First-principles data

1. niobium carbide [Fm-3m, #225], interstitial Sn diffusion: PBEsol on r²SCAN geometries (remark: not checked against measurements; the ideal crystal is unstable in this method) Em (3D) 4.10 eV, formation energy of the highest transition state for Sn migration, referenced to bulk Sn 15.32 eV, energy cost of the true interstitial over the most stable form, where it replaces a host atom on its site 2.49 eV, direct interstitial hopping barrier (no intermediate substitutional configuration) 1.61 eV
2. zirconium carbide [Fm-3m, #225], Ni diffusion via vacancies, on the Zr sublattice, in a pair with one Zr vacancy: HSE06 on r²SCAN geometries (remark: not checked against measurements; a lower path may be missing; a hybrid on so coarse a k-mesh is unreliable in a metal; activation energies built on it missed their lab check) Em (3D) 5.54 eV
3. titanium carbide [Fm-3m, #225], interstitial Ta diffusion: optB86b-vdW on r²SCAN geometries (remark: not checked against measurements; a lower path may be missing) Em (3D) 3.39 eV, formation energy of the highest transition state for Ta migration, referenced to bulk Ta 10.96 eV, direct interstitial hopping barrier (no intermediate substitutional configuration) 0.59 eV
4. Mo3Al [Pm-3n], Cr migration by the vacancy mechanism, on Mo's site, paired with a vacancy of Mo: RPBE on r²SCAN geometries (remark: not checked against measurements; an upper bound; activation energies built on it missed their lab check) Em (3D) 2.96 eV, highest saddle-point energy for solute jumps, relative to the most stable solute–vacancy pair 2.72 eV
5. diffusion of the pair of substitutional P and a vacancy on Si sites along the coincidence interface of tetragonal MoSi2(110) with Si-terminated 3C-SiC(111), matched at 4:9 surface cells, rotated by 0.1°, SiC strained by -2% and -2.3%: RPBE (remark: the same calculation in r2SCAN missed its lab check; an idealized interface) activation energy for migration along [-111] 1.62 eV, activation energy for in-plane migration normal to [-111] 1.62 eV, migration barrier along the easiest direction, referenced to bulk 0.85 eV, migration barrier in the easiest direction minus the bulk's, plus the segregation energy 0.04 eV
6. diffusion of the pair of substitutional W and a vacancy on Si sites in bulk MnP-type NiSi: DFT-r2SCAN (remark: not checked against measurements) activation barrier for migration 1.25 eV
7. Ni2Al3 [P-3m1, #164], Cr diffusion via vacancies, on the Al sublattice, in a pair with one Al vacancy: PBEsol on r²SCAN geometries (remark: not checked against measurements; an upper bound; activation energies built on it missed their lab check) Em in the (001) plane 0.62 eV, upper-bound activation energy for migration in three dimensions 1.14 eV, highest saddle-point energy for solute jumps, relative to the most stable solute–vacancy pair 0.62 eV
8. tantalum diboride [P6/mmm, #191], Pd diffusion via vacancies, on the Ta sublattice, in a pair with one Ta vacancy: RPBE on r²SCAN geometries (remark: not checked against measurements; activation energies built on it missed their lab check) Em in the (001) plane 4.86 eV, upper-bound activation energy for migration in three dimensions 7.32 eV, highest saddle-point energy for solute jumps, relative to the most stable solute–vacancy pair 0.51 eV
9. scandium trialuminide [Pm-3m, #221], Ca diffusion via vacancies, on the Al sublattice, in a pair with one Al vacancy: PBEsol on r²SCAN geometries (remark: not checked against measurements; activation energies built on it missed their lab check) Em (3D) 1.39 eV, highest saddle-point energy for solute jumps, relative to the most stable solute–vacancy pair 1.39 eV
10. diffusion of the pair of substitutional W and a vacancy on Si sites in bulk C11b MoSi2: RPBE (remark: not checked against measurements) activation barrier for migration 1.04 eV
11. diffusion of the Ir self-interstitial along the coincidence interface of IrAl(110) with O-terminated α-quartz SiO2(0001), 10:6 supercell match, relative rotation 0°, with the strain (1.4% and -0.6%) applied to SiO2: DFT-PBEsol (remark: the same calculation in r2SCAN missed its lab check; an idealized interface; metastable, as the host can rebuild around the defect) activation energy for migration along [001] 1.64 eV, activation energy for migration along [1-10] 1.64 eV, migration barrier along the easiest direction, referenced to bulk 1.03 eV, migration barrier in the easiest direction minus the bulk's, plus the segregation energy -5.43 eV
12. niobium [Im-3m, #229], interstitial Rh diffusion: optB86b-vdW on r²SCAN geometries (remark: not checked against measurements; activation energies built on it missed their lab check) Em (3D) 0.11 eV